[r2SCAN+rVV10] hydroxylated monoclinic ZrO2(-111) with 4.5 bridging OH nm⁻², butanethiol adsorbed, 1.33 nm² of surface per supercell (remark: includes a rearrangement of the surface): d(S_ads–Zr_surf), shortest = 2.84 Å, d(H_ads–O_surf), shortest = 1.76 Å, maximum S-H bond elongation upon adsorption = 3 %, net Bader charge of the adsorbed molecule = 0.04 e